DFT results

In the lab, ZnS (F-43m) shows a formation enthalpy of -205.98 kJ/mol (298 K, more stable of two crystalline forms). We ran PET-MAD-S 1.6 (machine-learned potential) on zinc-blende ZnS (F-43m) and found that its formation energy per atom is -1.0 eV/atom.

When Mg4PdZn (C2/m) (-0.5% uniaxial strain parallel to [010]) is calculated with DFT (PBE), the lattice parameter a is 10.68 Å, the unit-cell parameter b is 3.305 Å, the lattice parameter c is 6.677 Å, the mass per unit volume is 3.994 g cm⁻³, the average nearest-neighbor distance is 2.767 Å and the smallest first-neighbour distance of palladium is 2.751 Å.